ZrNbNiP (space group P21/m)
functional: r2SCAN
quadrupole coupling size (Nb): 12.8 MHz
highest NQR line (Nb): 1.95 MHz
field gradient Vzz (Ni): -2.70 ×10²¹ V/m²
field gradient's asymmetry (Ni): 0.13
quadrupole coupling size (Ni): 10.6 MHz
highest NQR line (Ni): 5.30 MHz

Ra2MnZrO6 (space group Fm-3m)
functional: r2SCAN+U
energy above hull: 81 meV/atom
density: 8.39 g/cm³
formation energy with spin-orbit coupling: -2.966 eV/atom

Mg4Ag5Zn (space group P4/mmm)
functional: r2SCAN
remark: metallic, and in good metals electrons carry most of the heat
bulk over shear modulus: 2.45
longitudinal sound speed: 4.20 km/s
transverse sound speed: 2.16 km/s
mean sound speed: 2.41 km/s
Debye temperature: 277 K
minimum lattice thermal conductivity: 0.70 W/(m K)

RbNaZrS3 (space group C2/c)
functional: r2SCAN+rVV10
electron effective mass: 1.70 m_e